First-principles data

Task: estimate the GGA-PBEsol result for N-doped m-ZrO2 (P21/c), 3.12% of anion sites substituted, with 1.56% compensating O vacancies (sharing the in-plane lattice of the polar phase's (111) film at -2% biaxial strain, in the orientation where its own energy is lowest, Zr32O61N2 computational cell) (remark: not checked against measurements; the monoclinic phase is strongly distorted).
Answer: energy relative to the polar Pca21 film 1.6 meV per formula unit

Q: What does optB88-vdW on rev-vdW-DF2 geometries give for an ordered monolayer of the phosphonic acid C10H6F17O3P (R-PO(OH)2 → RPO3H* + ½ H2, R = 1H,1H,2H,2H-perfluorodecyl) on clean Ni(111) (molecular coverage 2.75 nm⁻², 1 per periodic cell) (remark: not checked against measurements)?
A: The reaction energy per molecule (from the uncoated surface and the gas, negative if favourable) is -2.35 eV.